First-principles data

bare Mo(110), reaction MoCl4* → MoCl3* + Cl* (further dissociation; following MoCl5 → MoCl4* + Cl*; the grafted Mo is bonded to four Mo of the surface), 1.12 nm² cell
functional: r2SCAN+rVV10
remark: not checked against measurements
reaction energy to the product at the most stable site found: 0.23 eV

amorphous mixed oxide of indium, gallium and zinc in the atomic proportions 2:1:1, O atom (neighbours In at 2.05 Å (which has 5 O), Ga at 2.07 Å (5 O), In at 2.24 Å (6 O), In at 2.31 Å (5 O)), undefected host, quenched structure no. 1, broadening width 1 eV, energies corrected to reproduce the experimental peak in ZnO
functional: r2SCAN with half a core hole
remark: not checked against measurements; a learned potential made the glass
O K-edge absorption cross section at the 1st of 3 peaks: 1.35 Mb
σ$_{peak}$ (O K-edge, 2nd of 3 peaks): 1.09 Mb
oxygen K-edge X-ray absorption cross section at peak 3 of 3: 0.44 Mb

amorphous mixed oxide of indium, gallium and zinc in the atomic proportions 5:1:6, O atom (bonded to 1 Ga and 2 Zn; 1.99 Å from the defect) at interstitial H (charge +1; as a hydroxyl; nearest metals Zn at 2.6 Å, Ga at 2.7 Å, Zn at 2.8 Å, Zn at 2.8 Å and In at 2.9 Å)
functional: HSE06 on r2SCAN geometries
remark: such values missed their lab check; a learned potential made the glass
C_Q(¹⁷O): -2.66 MHz

IGZO (P2/m, monoclinic), (Mg$_\text{Zn}$ + V$_\text{Zn}$) complex, Ga and Zn ordered in rows, charge -1, spin 1/2, about C1 symmetry, nucleus: O with 3 In at 2.09 to 2.10 Å, 3.08 Å from the atom with the most spin
functional: PBEsol on HSE06 geometries
remark: this charge is never the stable one
isotropic hyperfine interaction with the oxygen-17 nucleus: -11.9 MHz
anisotropic part b of the ¹⁷O hyperfine interaction (A∥ = a$_{iso}$ + 2b): -19.1 MHz
nuclear quadrupole coupling constant of ¹⁷O: 1.89 MHz
N↑ − N↓ in the atom's Voronoi cell: 0.127 electrons

silicon (100) surface (2×1) whose dimers each carry one hydrogen atom and one NH$_{2}$ group, with all the groups on the same side of the row, surface N atom (bonded to 2 H and Si, and to Zr of the adsorbate; 0.1 Å above the adsorbate-free surface's top heavy atom; one of 2 alike) beside intact adsorbed ZrCl4, adsorption density 0.85 nm⁻²
functional: r2SCAN+rVV10
bonded N–H distance: 1.02 angstrom
bonded N–Si distance: 1.80 angstrom
N(surface)-Zr(adsorbate) bond distance: 2.44 angstrom

loss of one H atom from adsorbed CH$_{3}$CH$_{2}$OH to the Ru(0001) surface, leaving CH$_{3}$CHOH* and H*
functional: rev-vdW-DF2
remark: this method missed its lab check
E$_{a}$ from the adsorbed reactant: 0.63 eV
E$_{a}$,app (from the gas-phase reactant): -0.20 eV

a-Ga$_{2}$O$_{3}$, O atom (bonded to 3 Ga; 3.92 Å from the defect) at an O vacancy (charge 0; the missing O was bonded to 4 Ga; nearest metals Ga at 1.4 Å, Ga at 2.0 Å, Ga at 2.1 Å, Ga at 2.2 Å and Ga at 3.4 Å)
functional: LAK on r2SCAN geometries
remark: such values missed their lab check; a learned potential made the glass
C_Q(¹⁷O): 6.37 MHz

an adlayer of C2H4 on Ir(111), 1.03 nm² cell
functional: optB88-vdW//rev-vdW-DF2
ΔE$_{ads}$ per adsorbate (mean, 1.0 nm^-2, negative = exothermic): -1.35 eV
ΔE$_{ads}$ per adsorbate (mean, 1.9 nm^-2, negative = exothermic): -1.33 eV
ΔE$_{ads}$ per adsorbate (mean, 2.9 nm^-2, negative = exothermic): -1.31 eV
ΔE$_{ads}$ per adsorbate (mean, 3.9 nm^-2, negative = exothermic): -1.30 eV
ΔE$_{ads}$ per adsorbate (mean, 4.8 nm^-2, negative = exothermic): -1.17 eV
ΔE$_{ads}$ per adsorbate (mean, 5.8 nm^-2, negative = exothermic): -1.08 eV

amorphous mixed oxide of indium, gallium and zinc in the atomic proportions 1:3:6, O atom (bonded to 1 Ga and 2 Zn; 3.81 Å from the defect) at an O vacancy (charge 0; the missing O was bonded to 1 In, 1 Ga and 2 Zn; nearest metals Ga at 1.7 Å, Zn at 1.7 Å, Zn at 1.9 Å, In at 2.8 Å and Ga at 3.5 Å)
functional: LAK on r2SCAN geometries
remark: such values missed their lab check; a learned potential made the glass
C_Q(¹⁷O): 5.15 MHz

ordered Hf$_{0.5}$Zr$_{0.5}$O$_{2}$ (P-1, triclinic), point defect Al$_\text{Hf}$, alloy with an ordered atomic arrangement
functional: r2SCAN with HSE06 band edges + a polaron self-interaction correction
remark: a charge may not be stable; the host's gap may be too narrow; the carriers probably lie mostly on the host's atoms; this method missed its lab check
ε(+/0) − E$_{v}$: 0.99 eV
E$_{c}$ − ε(+/0): 4.38 eV
ε(0/-) − E$_{v}$: 1.09 eV
E$_{c}$ − ε(0/-): 4.29 eV

oxidation of the Ge–Si bond in the SiGe cluster model Ge(SiH$_{3}$)(OH)$_{2}$-SiH$_{3}$ by H$_{2}$O$_{2}$ in aqueous solution, explicit solvation by 6 extra waters, 1 molar etchant, oxidation in more than one elementary step
functional: PBE0-D3(BJ)/SMD//B3LYP-D4
remark: this method missed its lab check; the change with temperature is unreliable; ωB97M-V's barriers for Ge and SiGe are far above those from measured etch rates
log10(k$_{Eyring}$/s⁻¹) per bond at 80 °C with 1 mol/L etchant: 0.0

amorphous SiO2 with 4.1 OH per nm², reaction O-[C5H13O2Si]* + MoF6 → O-MoF5* + [C5H13O2Si]F at a full inhibitor layer of trimethoxy(propyl)silane (bound by Si(nPr)(OMe)3 + H* → SiC5H13O2* + CH4O; 2.8 per nm²), 1.45 nm² cell
functional: rev-vdW-DF2//r2SCAN+rVV10
remark: not checked against measurements; one patch of a glass that a learned potential made; the slab has a lower form
ΔE, separated reactants → adsorbed products: 0.11 eV
net reaction energy with reactants and products at infinite separation: 0.20 eV

gas-phase dissociative electron attachment e⁻ + InH2Et → InHEt⁻ + H
functional: PBE0-D3(BJ)//ωB97X-D3(BJ)
remark: not checked against measurements
thermodynamic threshold energy at 0 K: 1.65 eV

chlorine substituting for oxygen in amorphous indium zinc oxide with In:Zn = 1:2, O site, first shell in the undefected cell: 2 Zn at 1.95, 2.03 Å + 2 In at 2.12, 2.51 Å
functional: r2SCAN meta-GGA
remark: a learned potential made the glass; not checked against measurements; one site in one model; in a larger cell the conduction band may take its electrons; includes a lasting rearrangement of the glass
E$_{c}$ − ε(+/-): -1.09 eV

gaseous MoCl4Br, name: bromotetrachloromolybdenum
functional: r2SCAN-D4//ωB97X-D3(BJ)
remark: not checked against measurements
vertical ionisation energy (VIE): 8.77 eV
first adiabatic ionization energy: 8.81 eV
EA_v: 3.45 eV
EA_adiab: 3.91 eV
vertical detachment energy of the anion: 3.92 eV

tetragonal (P42/nmc) ZrO$_{2}$:Ba with Ba at a cation-site fraction of 3.12% and compensating V_O at an O-site fraction of 1.56%, coherent with the (111) plane of the polar phase at +3% biaxial strain, in its own most stable orientation, one SQS supercell (Zr$_{31}$BaO$_{63}$)
functional: GGA-PBEsol
remark: not checked against measurements; the tetragonal cell is distorted, and is tetragonal only on average
theoretical energy band gap (counting any defect levels): 3.65 eV